Computed values

| compound | symmetry | system | method | remark | result |
|---|---|---|---|---|---|
| AlZnScO4 | Cm | - | PBEsol | - | density 4.230 g cm⁻³; average nearest-neighbor distance 1.969 Å; mean nearest-neighbour (NN) distance of aluminum for a coordination number of 6 2.069 Å |
| GaIn3AlP3As2 | Pm | - | PBEsol | - | mean nearest-neighbour (NN) distance of indium for a coordination number of 4 2.556 Å; mean nearest-neighbour (NN) distance of aluminum for a coordination number of 4 2.425 Å |
| HfTiS2Se2 | Cm | - | LDA | doubtful: it includes the strain energy of another functional's geometry | ΔE_f -1.47 eV/atom |
| B4AlNSb4 | Cm | neutral Li interstitial, 30-atom cell | LDA | - | calculated max. energy gap near E_F 0.421 eV; calculated HOMO-LUMO gap 0.000 eV |
| BiSb | R3m | (11-20)-oriented surface, 4.5-Å-thick slab | HSE06@PBE | doubtful: the step to a band edge, which was taken from another method's bands, may not hold here | calculated direct gap E_g,dir 0.313 eV |
| 4H-Ge | P63/mmc | (0001)-oriented surface, H-terminated 20.0 Å slab | PBEsol | doubtful: it includes the strain energy of another functional's geometry | surface energy γ relative to the bulk crystal and gas-phase H2 0.268 J m-2 |
| HfZr3Se8 | - | Br atom occupying a Se lattice site (site 2 of 6) in a sheet, 1 out of 24 | r²SCAN | doubtful | substitution energy 0.52 eV |
| Al3PAs2 | P3m1 | - | r²SCAN | - | S-wave velocity of the polycrystalline material 3.789 km s⁻¹; Debye temperature (elastic) 446.7 K |
| Heusler InMnNi2 | - | (110)-oriented surface, 8.6-Å-thick slab | PBE | - | average DOS within approximately ±0.2 eV of the Fermi level 0.647 states/eV per atom; spin polarization near E_F -25.32 % |
| BN | F-43m | (110)-oriented surface, 6.4-Å-thick slab | WC | doubtful: it includes the strain energy of another functional's geometry | surface energy σ 3.17 J m-2 |
| MgBrI | P3m1 | atomically thin sheet, 2-layer | r²SCAN | doubtful | E_vac − E_CBM 2.35 eV |
| Ag3LaBa2O7 | Pmmm | - | WC | - | average DOS within approximately ±0.4 eV of the Fermi level 0.228 states/eV per atom |